Formula & Space group & Case & Method & Remark & Result \\
\hline
ordered In0.5Al0.5N & Cm & +1.6% biaxial strain parallel to (001) & PBEsol & - & conduction-band effective mass 0.15 m₀ \\
zirconium nitride bromide (ZrNBr) & - & 2D form, in-plane strain: -1%, biaxial & PBEsol & - & calculated band gap E_g 1.88 eV \\
ClIn2N & R3m & - & PBE+D3(BJ) & - & formation enthalpy -0.16 eV atom⁻¹ \\
GaAl2Sb3 & Cc & - & PBEsol+D3(BJ) & doubtful & conduction-band effective mass 0.16 m₀ \\
C2Hf2NZr & P3m1 & - & PBE & - & N(E) within ~0.2 eV of E_F 0.169 states/eV per atom \\
ordered Ga0.5Al0.5N & I41/amd & - & PBEsol & - & total energy with respect to the P2/m structure 1.05 meV per atom \\
F4MnTl & P-43m & - & revPBE & - & net magnetization 0.00 Bohr magnetons per atom \\
KO2Sc & R-3m & under uniaxial strain of +3% in the [1-100] direction, other dimensions fixed & PET-MAD-S 1.6 (machine-learned potential) & - & frequency of the lowest Γ-point optical mode (negative values denote imaginary frequencies) 112.9 cm-1 \\